intermetallic LiSc (P4/nmm, tetragonal), P4/nmm-type order, 17% pairs of dissimilar atoms
functional: DFT (LDA)
remark: doubtful: it includes the strain energy of another functional's geometry
ΔE_f: 0.08 eV atom⁻¹

NbCo2NiSi2 (niobium cobalt nickel silicide) (Pmn21, orthorhombic)
functional: RPBE
remark: doubtful: it includes the strain energy of another functional's geometry
ΔE_f: -0.49 eV atom⁻¹

K2CuF4 (C2/m)
functional: SevenNet-l3i5 (machine-learned potential)
ΔE_f: -2.28 eV atom⁻¹

chromium orthoniobate (CrNbO4) (Pmn21, orthorhombic)
functional: DFT-PBEsol
ΔE_f: -2.27 eV atom⁻¹

LuSi2TaO8 (I-4m2, tetragonal)
functional: DFT-PBE
remark: doubtful: it includes the strain energy of another functional's geometry
ΔE_f: -3.05 eV atom⁻¹

spinel Y2MgSe4
functional: DFT-PBEsol
ΔE_f: -1.69 eV atom⁻¹

SrSnO3 (Imma)
functional: DFT-PBEsol
ΔE_f: -2.33 eV atom⁻¹

TaNbMoP3 (tantalum niobium molybdenum phosphide) (P-6, hexagonal)
functional: DFT-r2SCAN
remark: doubtful: it includes the strain energy of another functional's geometry
ΔE_f: -0.93 eV atom⁻¹

CaNi4B (P6/mmm)
functional: DFT-PBE
ΔE_f: -0.31 eV atom⁻¹

MgCdHg2Te4 (magnesium cadmium mercury telluride) (Pmm2, orthorhombic)
functional: DFT-PBEsol
ΔE_f: -0.35 eV atom⁻¹

InGa4P2Sb3 (R3m, rhombohedral)
functional: DFT (LDA)
remark: doubtful: it includes the strain energy of another functional's geometry
ΔE_f: -0.16 eV atom⁻¹

Mo3C (molybdenum carbide) (Pnma, orthorhombic)
functional: DFT-PBEsol
ΔE_f: -0.03 eV atom⁻¹

intermetallic Ti3Zn (Pm-3m, cubic)
functional: TPSS
ΔE_f: -0.12 eV atom⁻¹

Hf2NbO6 (hafnium niobium oxide) (P-3m1, trigonal)
functional: DFT-r2SCAN
ΔE_f: -3.31 eV atom⁻¹

Ga3As2Sb (P2/m, monoclinic)
functional: rev-vdW-DF2
remark: doubtful: it includes the strain energy of another functional's geometry
ΔE_f: 0.02 eV atom⁻¹

TiSnS4 (titanium tin sulfide) (P3m1, trigonal)
functional: r2SCAN+D3(BJ)
ΔE_f: -1.05 eV atom⁻¹